Calculated properties

Task: estimate the r2SCAN+rVV10 result for the (103) facet of Cu2BeGeTe4 in I-4 (top layer Te, then Cu, Te and Ge, from the bulk band edges).
Answer: ionization energy 5.2 eV

Task: estimate the HSE06 result for the (10-11) facet of CaAl2As2O7 in R32 (top layer half a layer of Ca, then O, from the bulk band edges).
Answer: ionization energy 6.3 eV

Q: What does r2SCAN give for the (11-20) facet of BaAlSiH in P3m1 (top layer BaAlSiH, then BaAlSiH, from the bulk band edges)?
A: The ionization energy is 3.9 eV.

Q: What does r2SCAN+rVV10 give for the (001) facet of ordered CdTe0.5S0.5 in I-42d (top layer half a layer of Cd, then TeS, from the bulk band edges)?
A: The ionization energy is 5.5 eV.

Q: What does r2SCAN give for the (110) facet of InTaF6 in Fm-3m (top layer 2 F, then InTaF2, from the bulk band edges)?
A: The ionization energy is 7.5 eV.

Task: estimate the r2SCAN result for the (100) facet of PtSnTe in P2_13 (top layer SnTe, then 2 Pt, from the bulk band edges).
Answer: ionization energy 4.8 eV

Task: estimate the HSE06 result for the (110) facet of Y2MnO4(AsO4) in I-4m2 (top layer 2 O, then YAs, from the bulk band edges).
Answer: ionization energy 8.4 eV

Task: estimate the r2SCAN result for the (11-20) surface of AuRuF6 in R-3 (ending in F over F, from the bulk band edges).
Answer: ionization energy 7.3 eV

Q: What does r2SCAN give for the (30-1) facet of ordered Cd0.5Zn0.5S in Cm (top layer Cd2Zn2S3, then S, from the bulk band edges)?
A: The ionization energy is 6.3 eV.

Task: estimate the HSE06 result for the (010) facet of Sr2TmTaO6 in P2_1/c (top layer O, then O and SrO, from the bulk band edges) (remark: 4f levels left out).
Answer: ionization energy 7.3 eV

Q: What does HSE06 give for the (100) facet of B1 NaCl (top layer NaCl, then NaCl, from the bulk band edges)?
A: The ionization energy is 7.6 eV.
Measurements on NaCl (Fm-3m) find an ionisation energy of 9 eV.

Task: estimate the r2SCAN result for the (001) surface of BaMo2TeO9 in P21 (ending in O over Te, from the bulk band edges).
Answer: ionization energy 8.1 eV

Q: What does HSE06 give for the (100) surface of Ba3Sb4 in Fdd2 (ending in 2 Sb over 3 Ba, from the bulk band edges)?
A: The ionization energy is 3.8 eV.

Task: estimate the HSE06 result for the (0001) facet of ordered InTe0.5Se0.5 in P-6m2 (top layer Te, then In, from the bulk band edges).
Answer: ionization energy 5.3 eV

Q: What does HSE06 give for the (110) surface of ZnGa2GeN4 in I-42m (ending in ZnGeN2 over N, from the bulk band edges)?
A: The ionization energy is 6.6 eV.

Task: estimate the r2SCAN result for the (100) facet of Be2Sn2AsP3 in C2 (top layer half a layer of AsP, then BeSn, from the bulk band edges).
Answer: ionization energy 5.4 eV

Q: What does HSE06 give for the (210) surface of Ca3AsN in Pm-3m (ending in half a plane of CaAs over Ca2N, from the bulk band edges)?
A: The ionization energy is 3.0 eV.

Task: estimate the HSE06 result for the (10-10) surface of Zn4InGaO7 in P63/mmc (ending in Zn2GaO4 over Zn4In2O6, from the bulk band edges).
Answer: ionization energy 6.9 eV

Q: What does r2SCAN give for the (0001) facet of ilmenite AgSbO3 in R-3 (top layer Ag, then 3 O, from the bulk band edges)?
A: The ionization energy is 5.5 eV.

Q: What does r2SCAN+rVV10 give for the (100) facet of Pb7SnTe8 in Fm-3m (top layer Pb3SnTe4, then Pb4Te4, from the bulk band edges)?
A: The ionization energy is 4.3 eV.

Q: What does r2SCAN give for the (11-1) facet of monoclinic KGdW2O8 (top layer O, then K, from the bulk band edges)?
A: The ionization energy is 7.3 eV.

Task: estimate the r2SCAN+rVV10 result for the (100) facet of Ba3InP3 in Pnma (top layer P, then Ba, from the bulk band edges).
Answer: ionization energy 2.9 eV

Q: What does HSE06 give for the (010) facet of ν-SmBO3 (top layer O, then O and SmB, from the bulk band edges) (remark: 4f levels left out)?
A: The ionization energy is 8.4 eV.

Q: What does r2SCAN+rVV10 give for the (001) facet of C24H22Na2O12P4 in P-1 (top layer Na, then O, from the bulk band edges)?
A: The ionization energy is 5.7 eV.

Task: estimate the HSE06 result for the (100) surface of Ba3Al4O9 in P-1 (ending in BaO over Ba, from the bulk band edges).
Answer: ionization energy 5.6 eV

Q: What does HSE06 give for the (010) surface of Cu2CdSiSe3S in Cm (ending in Cu over Se, from the bulk band edges)?
A: The ionization energy is 6.0 eV.

Task: estimate the HSE06 result for the (110) facet of CaC2 in I4/mmm (top layer CaC2, then CaC2, from the bulk band edges).
Answer: ionization energy 5.8 eV

Task: estimate the HSE06 result for the (100) facet of Sn5O6 in P2_1/c (top layer Sn, then O and O, from the bulk band edges).
Answer: ionization energy 5.2 eV

Task: estimate the r2SCAN result for the (101) surface of Ba6Fe8S15 in I4/m (ending in S over BaFeS2, from the bulk band edges).
Answer: ionization energy 4.2 eV

Task: estimate the r2SCAN result for the (001) facet of BiCrO4F in C2/m (top layer O, then CrO, from the bulk band edges).
Answer: ionization energy 8.6 eV

Task: estimate the r2SCAN result for the (001) facet of Ba2La2Co4O11 in Pmmm (top layer Co2O3, then 2 O, from the bulk band edges).
Answer: ionization energy 5.5 eV

Task: estimate the r2SCAN+rVV10 result for the (110) facet of ordered Mg0.5Zn0.5Se in Pmc2_1 (top layer MgZnSe2, then MgZnSe2, from the bulk band edges).
Answer: ionization energy 6.3 eV